Calculated properties

AM05 predicts that Ga6N5P in P3m1 has a DOS within ~0.4 eV of EF of 0.047 states/eV per atom.
DFT-PBE predicts that Ca2PI in R-3m (uniaxial ε_[11-20] = +2.4%, ε⊥ = 0) (remark: without LO-TO splitting) has a highest-frequency Γ mode without LO–TO splitting of 245 cm^-1.
DFT-PBE gives GaN (gallium(III) nitride) a unit-cell edge length a of 3.218 Å, a lattice parameter c of 5.242 Å, a mass per unit volume of 5.916 g/cm^3, a mean nearest-neighbour (NN) spacing of 1.967 Å and a shortest Ga–X distance (X any atom) of 1.967 Å. When it is measured, a = 3.189, c = 5.186 Å (wurtzite, 298 K) and the density is 6.1 g/cm³ (hexagonal, 293 K).
DFT (r2SCAN) gives HfZrO4 in P-4m2 (under 12 GPa) a cell volume per atom of 10.5 Å³/atom.